Calculated properties

* orthorhombic CsGeSb (space group Pnma): r2SCAN meta-GGA density 4.22 g/cc, E_hull (compound itself excluded from the hull) 44 meV atom⁻¹, cohesive energy of the solid 2.73 eV/atom
* monoclinic CdCs2GeSe4 (space group C2/c): r²SCAN+rVV10 density 4.72 g/cc, E_hull (compound itself excluded from the hull) -5 meV atom⁻¹, cohesive energy of the solid 3.21 eV/atom
* triclinic Zn6TlNaK2O8 (space group P1): r2SCAN meta-GGA density 5.34 g/cc, E_hull (compound itself excluded from the hull) 47 meV atom⁻¹
* Be2Si2C3 (space group I-4m2): r2SCAN meta-GGA density 2.98 g/cc, E_hull (compound itself excluded from the hull) 174 meV atom⁻¹, cohesive energy of the solid 5.80 eV/atom
* monoclinic Be2B2O5 (space group C2): r2SCAN meta-GGA density 3.21 g/cc, E_hull (compound itself excluded from the hull) 111 meV atom⁻¹, cohesive energy of the solid 6.45 eV/atom
* tetragonal ZnCdGe2As4 (space group I-4): r2SCAN meta-GGA density 5.41 g/cc, E_hull (compound itself excluded from the hull) 10 meV atom⁻¹, cohesive energy of the solid 2.90 eV/atom
* tetragonal Mo2NaO6 (space group P4/n): r²SCAN+U density 4.64 g/cc, E_hull (compound itself excluded from the hull) 58 meV atom⁻¹, density of states at the Fermi energy 0.12 per eV per atom
* rutile-type silica: r2SCAN meta-GGA density 4.27 g/cc, cohesive energy of the solid 6.33 eV/atom [lab value: density = 4.3 g/cm³ (stishovite), cohesive energy = 1809.7 kJ/mol (stishovite, 298 K, enthalpy of atomisation from thermochemical data)]